r2SCAN+rVV10 gives an N atom (bonded to N, and to O and Hf of the surface) of intact adsorbed N2O on bare monoclinic HfO2(001) (coverage 0.95 per nm²) (remark: the surface is metastable, as it has a lower form) a d_N-N of 1.23 Å, a N(adsorbate)-O(surface) bond distance of 1.39 Å, a N(adsorbate)-Hf(surface) bond distance of 2.55 Å and a z coordinate relative to the highest non-hydrogen atom of the slab without adsorbate of 0.8 Å.